With harmonic transition-state theory on optB88-vdW//rev-vdW-DF2, we obtain for the reaction MoH2(cyclo[CCHCHCHCH])(Cp)* → MoH2(Cp)* + cyclo[CCHCHCHCH]* on Mo/N-terminated β-Mo2N(001) (remark: the same calculation in rev-vdW-DF2 missed its lab check on barriers) a log10 of the backward rate constant in s⁻¹ (300 °C, per site at unit coverages) of 9.1.
With harmonic transition-state theory on optB88-vdW//rev-vdW-DF2, we obtain for the dissociation of adsorbed SiH<sub>2</sub>I<sub>2</sub> into adsorbed SiH<sub>2</sub>I and adsorbed I on the Si-terminated (011) surface of IrSi (b < a < c setting) precovered with 19.1 Ir per nm² (cell cross-section 1.57 nm^2) (remark: the same calculation in rev-vdW-DF2 missed its lab check on clean surfaces' barriers; the surface itself rearranges; an adsorbed state may be short-lived; the saddle is mainly another motion than the bond's breaking) a log10 of the backward rate constant in s⁻¹ (300 °C, per site at unit coverages) of -6.2.
With harmonic transition-state theory on RPBE//rev-vdW-DF2, we obtain for SiBrCl<sub>3</sub>* → SiCl<sub>3</sub>* + Br* on Si-terminated HfSi(210) (b < c < a) (remark: the path may rise further; only an estimate, as no saddle converged) a log10 of the backward rate constant in s⁻¹ (300 °C, per site at unit coverages) of -8.0 and a log10 of the reaction probability per collision from the gas (300 °C) of -9.5.
With harmonic transition-state theory on r2SCAN+rVV10//rev-vdW-DF2, we obtain for the Si<sub>3</sub>H<sub>8</sub>* → SiH<sub>3</sub>SiHSiH<sub>3</sub>* + H* step on a NiSi(111) slab with Ni/Si termination and 0.6 iPr-dad per nm² already adsorbed (1.54 nm² cell, iPr-dad: 1,4-diisopropyl-1,4-diazabutadiene) (remark: the same calculation in rev-vdW-DF2 missed its lab check on clean surfaces' barriers; getting through the layer probably has a higher barrier; no saddle, as the path falls straight to the products) a log10 of the backward rate constant in s⁻¹ (300 °C, per site at unit coverages) of 0.2 and a log10 of the reaction probability per collision from the gas (300 °C, if the layer doesn't block it) of 0.0.
With harmonic transition-state theory on RPBE//rev-vdW-DF2, we obtain for the reaction Al(C2H5)2* + ZrCpCl3* → Al(C2H5)2Cl* + ZrCpCl2* on Al-terminated D023-ZrAl3(110) (remark: a reactant or product has no intact minimum; further bonds break past the saddle) a log10 of the backward rate constant in s⁻¹ (300 °C, per site at unit coverages) of 4.2.
With harmonic transition-state theory on rev-vdW-DF2, we obtain for SiHSiH_ad → 2 SiH_ad on Rh(100) (remark: this method missed its lab check on barriers) a log10 of the backward rate constant in s⁻¹ (300 °C, per site at unit coverages) of 2.6.
With harmonic transition-state theory on optB88-vdW//rev-vdW-DF2, we obtain for the surface reaction HI(a) → H(a) + I(a) over Al-terminated Al<sub>3</sub>Ta(110) precovered by I at 6.5 per nm² (cell cross-section 1.4 nm^2) (remark: the same calculation in rev-vdW-DF2 missed its lab check on clean surfaces' barriers; the surface itself rearranges; the layer rearranges into a lower form than its reference; the layer rearranges into a higher form than its reference, and a lower one may exist; an adsorbed state may be short-lived; the layer has a lower arrangement that the search missed; the products may have a lower form, or attract) a log10 of the backward rate constant in s⁻¹ (300 °C, per site at unit coverages) of 5.6.
Calculations on scission of surface-bound Ru(PF<sub>3</sub>)<sub>3</sub> into surface-bound Ru(PF<sub>3</sub>)<sub>2</sub> and PF<sub>3</sub> on the Al/Ru termination of RuAl(110) with harmonic transition-state theory on rev-vdW-DF2 (remark: this method missed its lab check on barriers; a pose with a barely broken bond is lower) yield a log10 of the backward rate constant in s⁻¹ (300 °C, per site at unit coverages) of 5.6.
With harmonic transition-state theory on rev-vdW-DF2, we obtain for CH<sub>3</sub>CH<sub>2</sub>OH(ads) → CH<sub>3</sub>CHOH(ads) + H(ads) on Ru(0001) at a CO precoverage of 9.8 nm⁻² (cell cross-section 1.02 nm^2) (remark: this method missed its lab check on clean surfaces' barriers; includes a transfer of charge that depends on the cell, and is probably overstated; the barrier may be too high, as the path starts above the reactants' lowest state) a log10 of the backward rate constant in s⁻¹ (300 °C, per site at unit coverages) of 1.9.
With harmonic transition-state theory on r2SCAN+rVV10//rev-vdW-DF2, we obtain for the reaction Al(CH<sub>3</sub>)<sub>3</sub>* → Al(CH<sub>3</sub>)<sub>2</sub>* + CH<sub>3</sub>* on the Al/Ir termination of IrAl(110) precovered by PF<sub>3</sub> at 2.9 per nm² (cell cross-section 1.02 nm^2) (remark: the same calculation in rev-vdW-DF2 missed its lab check on clean surfaces' barriers; a bond is so stretched that an adsorbate may be little more than its pieces; no saddle, as the path falls straight to the products) a log10 of the backward rate constant in s⁻¹ (300 °C, per site at unit coverages) of 6.6.
Calculations on N<sub>2</sub>O(ads) → NO(ads) + N(ads) on Mo(110) at a (CH<sub>3</sub>)<sub>3</sub>CN precoverage of 2.9 nm⁻² (cell cross-section 1.75 nm^2) with harmonic transition-state theory on rev-vdW-DF2 (remark: this method missed its lab check on clean surfaces' barriers) yield a log10 of the backward rate constant in s⁻¹ (300 °C, per site at unit coverages) of -9.8 and a log10 of the reaction probability per collision from the gas (300 °C, if the layer doesn't block it) of 0.0.
Calculations on the SiH<sub>3</sub>CH<sub>3</sub>* → SiH<sub>2</sub>CH<sub>3</sub>* + H* step on Si-terminated CoSi<sub>2</sub>(111) at a 1,4-diisopropyl-1,4-diazabutadiene (iPr-dad) precoverage of 0.7 nm⁻² (1.49 nm² cell, iPr-dad: 1,4-diisopropyl-1,4-diazabutadiene) with harmonic transition-state theory on RPBE//rev-vdW-DF2 (remark: DFT didn't follow the whole path; an earlier saddle may be higher) yield a log10 of the backward rate constant in s⁻¹ (300 °C, per site at unit coverages) of 4.7.
Calculations on the reaction Ta(NH3)Cp(CO)2* → TaCp(CO)2* + NH3* on N-terminated ε-TaN(10-11) with harmonic transition-state theory on r2SCAN+rVV10//rev-vdW-DF2 (remark: the same calculation in rev-vdW-DF2 missed its lab check on barriers; a pose with a barely broken bond is lower; further bonds break past the saddle) yield a log10 of the backward rate constant in s⁻¹ (300 °C, per site at unit coverages) of 0.7.
Calculations on the reaction TiCp2* → Ti(cyclo[CCHCHCHCH])(Cp)* + H* on Si-terminated TiSi(210) (axes b < c < a) with harmonic transition-state theory on rev-vdW-DF2 (remark: this method missed its lab check on barriers; an adsorbate's ring lies on the surface, and has nearly left its metal) yield a log10 of the backward rate constant in s⁻¹ (300 °C, per site at unit coverages) of 5.2.
With harmonic transition-state theory on RPBE//rev-vdW-DF2, we obtain for the reaction SiH2I2* → SiHI2* + H* on Co/Si-terminated CoSi(100) precovered with 3.4 CH2CHCH2 per nm² (1.17 nm² cell) (remark: the layer rearranges into a higher form than its reference, and a lower one may exist) a log10 of the backward rate constant in s⁻¹ (300 °C, per site at unit coverages) of 10.1 and a log10 of the reaction probability per collision from the gas (300 °C, if the layer doesn't block it) of -10.7.
Calculations on SiH<sub>2</sub>Cl<sub>2</sub>* → SiH<sub>2</sub>Cl* + Cl* on a RuSi(110) slab (CsCl type, Ru/Si-terminated) with a preadsorbed Cl coverage of 7.2 nm⁻² (cell cross-section 0.97 nm^2) with harmonic transition-state theory on RPBE//rev-vdW-DF2 (remark: the saddle has no imaginary mode on a rigid slab; the surface itself rearranges; the layer rearranges into a higher form than its reference, and a lower one may exist; the saddle is mainly another motion than the bond's breaking) yield a log10 of the backward rate constant in s⁻¹ (300 °C, per site at unit coverages) of 6.4 and a log10 of the reaction probability per collision from the gas (300 °C, if the layer doesn't block it) of -20.9.
With harmonic transition-state theory on RPBE//rev-vdW-DF2, we obtain for the reaction H2O* + F* → HF* + OH* on Pt(111) (remark: a lower minimum than the products' lies just after the saddle; the saddle is mainly another motion than the bond's breaking) a log10 of the backward rate constant in s⁻¹ (300 °C, per site at unit coverages) of 11.1.
Calculations on the reaction Ir(C2H4)2(Cp)* + O* → Ir(cyclo[CCHCHCHCH])(C2H4)2* + OH* on Ir(100) with harmonic transition-state theory on r2SCAN+rVV10//rev-vdW-DF2 (remark: the same calculation in rev-vdW-DF2 missed its lab check on barriers; an adsorbate's ring lies on the surface, and has nearly left its metal; DFT didn't follow the whole path) yield a log10 of the backward rate constant in s⁻¹ (300 °C, per site at unit coverages) of -21.1.
Calculations on the reaction Hf(NH3)Cp2Cl2* → Hf(HCl)(NH2)Cp2Cl* on Hf/N-terminated HfN(100) with harmonic transition-state theory on optB88-vdW//rev-vdW-DF2 (remark: the same calculation in rev-vdW-DF2 missed its lab check on barriers; an adsorbate's ring lies on the surface, and has nearly left its metal; the barrier may be far too high, as the path may not begin at the reactant's lowest pose; only an estimate, as no saddle converged) yield a log10 of the backward rate constant in s⁻¹ (300 °C) of -7.7.
With harmonic transition-state theory on rev-vdW-DF2, we obtain for the reaction cyclo[CH(SiH<sub>2</sub>)CHCHCHCH]* → cyclo[CH(SiH)CHCHCHCH]* + H* on Si/Ti-terminated C54-TiSi<sub>2</sub>(131) (axes a < b < c) (remark: this method missed its lab check on barriers) a log10 of the backward rate constant in s⁻¹ (300 °C, per site at unit coverages) of 7.4.
Calculations on the reaction Cu(hfac)(vtms)* → Cu(CF3C(O)CC(CF3)O)(vtms)* + H* on Al/Cu-terminated θ-CuAl2(101) (hfac: hexafluoroacetylacetonate, vtms: vinyltrimethylsilane, SiC5H12) with harmonic transition-state theory on r2SCAN+rVV10//rev-vdW-DF2 (remark: the same calculation in rev-vdW-DF2 missed its lab check on barriers; a bond is so stretched that an adsorbate may be little more than its pieces; a much lower path may exist) yield a log10 of the backward rate constant in s⁻¹ (300 °C, per site at unit coverages) of -3.6.
With harmonic transition-state theory on rev-vdW-DF2, we obtain for the reaction Si3H8* + F* → SiH3SiH2SiH2* + HF* on Si-terminated ZrSi2(021) (axes c < a < b) (remark: this method missed its lab check on barriers; the path may rise further; a lower path, on which other bonds change too, may exist; only an estimate, as no saddle converged) a log10 of the backward rate constant in s⁻¹ (300 °C, per site at unit coverages) of 6.9.
Calculations on the reaction NH* → H* + N* on Al/Ni-terminated NiAl(110) precovered with 7.5 Al(CH3) per nm² (cell cross-section 0.94 nm^2) with harmonic transition-state theory on RPBE//rev-vdW-DF2 (remark: the barrier may be too high, as the path starts above the reactants' lowest state; the surface itself rearranges; the layer rearranges into a higher form than its reference, and a lower one may exist) yield a log10 of the backward rate constant in s⁻¹ (300 °C, per site at unit coverages) of -3.9.
With harmonic transition-state theory on r2SCAN+rVV10//rev-vdW-DF2, we obtain for SiH<sub>4</sub>* → SiH<sub>3</sub>* + H* on I-precovered, Si-terminated Mo<sub>3</sub>Si(110) (6.7 I/nm²) (cell cross-section 1.35 nm^2) (remark: the same calculation in rev-vdW-DF2 missed its lab check on clean surfaces' barriers; the layer rearranges into a higher form than its reference, and a lower one may exist) a log10 of the backward rate constant in s⁻¹ (300 °C, per site at unit coverages) of 9.4 and a log10 of the reaction probability per collision from the gas (300 °C, if the layer doesn't block it) of -8.5.